Computed values

With r2SCAN meta-GGA, we obtain for lanthanum yttrium oxide [R-3, no. 148] a heat of formation of -3.7 eV atom⁻¹. Calculations on Cr3MgTe6 [P-31m, no. 162] with r2SCAN meta-GGA yield a heat of formation of -0.5 eV atom⁻¹. With r2SCAN meta-GGA, we obtain for Cs3O6Os [P63/mmc, no. 194] a heat of formation of -1.4 eV atom⁻¹. Calculations on Mg4PS4Sc [I4/m, no. 87] with r2SCAN meta-GGA yield a heat of formation of -1.6 eV atom⁻¹. Calculations on Ba2In2N4Sn [P-1, no. 2] with r2SCAN meta-GGA yield a heat of formation of -0.4 eV atom⁻¹. With r2SCAN+rVV10, we obtain for As5CuSn3 [P1, no. 1] a heat of formation of -0.1 eV atom⁻¹. Calculations on Ti4Te5 [C2/c] with r2SCAN+rVV10 yield a heat of formation of -0.8 eV atom⁻¹. With r2SCAN meta-GGA, we obtain for Cr6Pt [P4/mmm, no. 123] a heat of formation of -0.1 eV atom⁻¹.